First-principles data

compound & symmetry & system & method & computed lowest direct band-gap energy E_dir [eV] \\
\hline
GaAl6Sb7 & R3m & - & r2SCAN meta-GGA & 0.930 \\
Ba2ZrTiO6 & Fm-3m & +1.5% biaxial strain in the (001) plane & WC & 2.216 \\
In2GeSiO7 & Cm & -2% biaxial strain in the (010) plane & GGA-PBEsol & 2.652 \\
MgCdGa4O8 & F-43m & +2% biaxial strain in the (001) plane, other dimensions held & HSE06@PBE & 3.338 \\